Computed values

formula  space group  case  functional  remark  work function [eV]
YScAgCu  -  (110) slab, thickness ≈ 10 Å  LDA  -  3.55
(100) tetragonal Sc$_2$CuGa$_2$ surface  #127  9.7 Å thin film  r²SCAN  -  3.29
(0001) rhombohedral Ag$_2$CuAl$_2$ surface  #166  10.7 Å thin film  PBEsol  doubtful  4.70
TaOsSb  F-43m  (110) surface, 10.9 Å film  r²SCAN  -  4.27
(101) tetragonal CaCu$_4$Zn$_4$ surface  #87  7.6 Å thin film  HSE03  -  3.94
(010) monoclinic ZrTi$_2$Nb$_6$ surface  #12  4.6 Å thin film  r²SCAN  -  4.31
CaAu2Al  Pnma  (100) surface, 7.5 Å film  PBEsol  -  4.31
MnPt7Ge2  I4/mmm  (100) surface, 5.9 Å film  r²SCAN  -  5.06
InVO$_4$  -  (001) slab, roughly 7 Å in thickness, outermost O sites occupied by S  mTASK  doubtful  5.23
(10-10) rhombohedral SrAu$_2$Cu surface  #166  10.2 Å thin film  HISS  -  3.50
ScIrAl$_2$  -  (001) slab, about 14 Å thick, orientation given in the ordered crystal's axes, with silicon in place of the outermost aluminum  HLE17  -  5.43
Y$_4$PdCu$_2$Zn  -  (11-20) slab, slab thickness ca. 7 Å, Miller indices {110} in the underlying cubic lattice, Au substitution at the outermost Cu positions  rev-vdW-DF2  -  3.65
(001) monoclinic RhAsP surface  #4  13.7 Å thin film  r²SCAN  -  5.06
(100) tetragonal CaScSe$_2$ surface  #129  4.0 Å thin film  r²SCAN  -  2.54
(100) orthorhombic Fe$_2$CoNi$_3$ surface  #65  3.5 Å thin film  r²SCAN  -  4.57
(001) tetragonal Ir$_5$Rh$_4$ surface  #139  5.7 Å thin film  PBEsol  -  5.28